[LDA] L12 Pt3Ag: density of electronic states g(E) within roughly 0.4 eV on either side of the Fermi level = 0.857 states/eV per atom
[LDA] La2RuAgC (space group #123), Mg at the Ag position, 1 out of 6: density of electronic states g(E) within roughly 0.4 eV on either side of the Fermi level = 0.563 states/eV per atom
[r2SCAN] CaPd2GeSi (space group P4/nmm), neutral Si vacancy, 40-atom cell: density of electronic states g(E) within roughly 0.4 eV on either side of the Fermi level = 0.432 states/eV per atom
[PBEsol] YZn6Ga2 (space group #123), Ti at the Y position, 1 out of 4: density of electronic states g(E) within roughly 0.4 eV on either side of the Fermi level = 0.298 states/eV per atom
[SCAN+rVV10] CaIrGa6 (space group #123): density of electronic states g(E) within roughly 0.4 eV on either side of the Fermi level = 0.320 states/eV per atom
[optB88-vdW] BaPd2Sb2 (space group #129), Pb at the Sb position (4-fold site), 1 out of 12: density of electronic states g(E) within roughly 0.4 eV on either side of the Fermi level = 0.524 states/eV per atom
[BLYP] Hf2C (space group #227): density of electronic states g(E) within roughly 0.4 eV on either side of the Fermi level = 0.405 states/eV per atom
[vdW-DF2] Au3Ag7Sn (space group #156), neutral O at an interstitial site, 33-atom supercell: density of electronic states g(E) within roughly 0.4 eV on either side of the Fermi level = 0.287 states/eV per atom
[r2SCAN+rVV10] Cu3Au-type TiPt3: density of electronic states g(E) within roughly 0.4 eV on either side of the Fermi level = 0.671 states/eV per atom
[PBEsol] TiW2MoAl12 (space group #25), neutral Al vacancy defect (site 1 of 8), 32-atom supercell: density of electronic states g(E) within roughly 0.4 eV on either side of the Fermi level = 0.261 states/eV per atom
[r2SCAN] manganese (Mn) (space group #194), substitutional Ni (site 1 of 2), 4.17% Ni-doped (remark: doubtful: the average over energy may be far from the value at the Fermi level itself, and can even change the other way): density of electronic states g(E) within roughly 0.4 eV on either side of the Fermi level = 1.269 states/eV per atom
[r2SCAN+rVV10] Ti4AlSiC2 (space group P-6m2), neutral C interstitial, 32-atom cell: density of electronic states g(E) within roughly 0.4 eV on either side of the Fermi level = 0.412 states/eV per atom
[PBEsol] TaNb2MoAs4 (space group #1): density of electronic states g(E) within roughly 0.4 eV on either side of the Fermi level = 0.387 states/eV per atom, polycrystalline shear modulus in the Voigt-Reuss-Hill approximation = 102.0 GPa, Young's modulus (Voigt–Reuss–Hill average) = 258.8 GPa, highest zone-center phonon frequency of the computed cell = 299.5 1/cm, E_mix (ref. NbMoAs2 and TaNbAs2, both Pc) = 1.247 meV per atom, Hill-averaged Poisson ratio = 0.269
[HSE06] δ-Al3Ni2 (space group P-3m1), Cu substituting for Al (6-fold site), 1 in 18: density of electronic states g(E) within roughly 0.4 eV on either side of the Fermi level = 0.251 states/eV per atom
[BLYP] Ba5Pd2Bi (space group #69), neutral Bi-on-Pd antisite, 32-atom supercell: density of electronic states g(E) within roughly 0.4 eV on either side of the Fermi level = 0.724 states/eV per atom
[PBEsol] ZrAgIn2 (space group #123): density of electronic states g(E) within roughly 0.4 eV on either side of the Fermi level = 0.389 states/eV per atom
[r2SCAN+SOC] Ta3AlC2 MAX phase: density of electronic states g(E) within roughly 0.4 eV on either side of the Fermi level = 0.172 states/eV per atom
[PBEsol] Ni3Cu (space group #65), neutral Cu vacancy defect, 32-atom supercell: density of electronic states g(E) within roughly 0.4 eV on either side of the Fermi level = 1.530 states/eV per atom, spin polarisation in the vicinity of the Fermi level = -46.13 %, net spin magnetic moment per cell = 11.86 μB, largest on-site spin moment = 0.601 μB
[PBEsol] PdCoO2 delafossite: density of electronic states g(E) within roughly 0.4 eV on either side of the Fermi level = 0.301 states/eV per atom
[HSE06+D3(BJ)] Hf2Zr3Se7Te3 (space group P1), Sb substituting for Se (site 4 of 7), 1 in 14: density of electronic states g(E) within roughly 0.4 eV on either side of the Fermi level = 0.157 states/eV per atom
[PBEsol] Mg4FeCu15In4 (space group #160): density of electronic states g(E) within roughly 0.4 eV on either side of the Fermi level = 0.469 states/eV per atom, spin polarisation in the vicinity of the Fermi level = -11.95 %, largest on-site spin moment = 2.487 μB
[vdW-DF-cx] Fe2Co5Ni5 (space group #12), neutral H at an interstitial site, 36-atom supercell: density of electronic states g(E) within roughly 0.4 eV on either side of the Fermi level = 1.052 states/eV per atom, spin polarisation in the vicinity of the Fermi level = -56.89 %, net spin magnetic moment per cell = 49.28 μB, largest on-site spin moment = 2.710 μB
[PBEsol] BaGa (space group #194), neutral Ga self-interstitial, 24-atom supercell (remark: doubtful): density of electronic states g(E) within roughly 0.4 eV on either side of the Fermi level = 0.761 states/eV per atom
[AM05] V2Pd (space group #227), neutral vanadium-on-Pd antisite, 24-atom supercell: density of electronic states g(E) within roughly 0.4 eV on either side of the Fermi level = 0.950 states/eV per atom
[r2SCAN+D3(BJ)-ATM] HfTi3Ir2Al16 (space group #107): density of electronic states g(E) within roughly 0.4 eV on either side of the Fermi level = 0.404 states/eV per atom, E_mix (ref. Hf2IrAl8 and Ti2IrAl8, both P4/mmm) = 2.218 meV per atom
[OFR2] Sc4AgAl3 (space group #47): density of electronic states g(E) within roughly 0.4 eV on either side of the Fermi level = 0.665 states/eV per atom
[r2SCAN] HfZrCTe (space group P63mc): density of electronic states g(E) within roughly 0.4 eV on either side of the Fermi level = 0.251 states/eV per atom
[r2SCAN] LaYSb (space group P4/nmm): density of electronic states g(E) within roughly 0.4 eV on either side of the Fermi level = 0.907 states/eV per atom, polycrystalline shear modulus in the Voigt-Reuss-Hill approximation = 35.38 GPa, Young's modulus (Voigt–Reuss–Hill average) = 88.64 GPa, elastic tensor component C11 = 96.74 GPa, elastic tensor component C12 = 49.30 GPa, elastic tensor component C13 = 29.45 GPa
[r2SCAN+SOC] Pt6AuGa (space group #123), Hg at the Au position, 1 out of 4: density of electronic states g(E) within roughly 0.4 eV on either side of the Fermi level = 0.808 states/eV per atom
[r2SCAN+SOC] CaIr4Zn8 (space group I4/mmm), neutral Zn vacancy (next to 4 Ir and 6 Zn), 26-atom cell: density of electronic states g(E) within roughly 0.4 eV on either side of the Fermi level = 0.403 states/eV per atom
[LDA] Mg2RhAl3 (space group P63/mmc), neutral Mg vacancy, 36-atom cell: density of electronic states g(E) within roughly 0.4 eV on either side of the Fermi level = 0.418 states/eV per atom
[HSE06] Mg2CuNiGe2 (space group #72): density of electronic states g(E) within roughly 0.4 eV on either side of the Fermi level = 0.343 states/eV per atom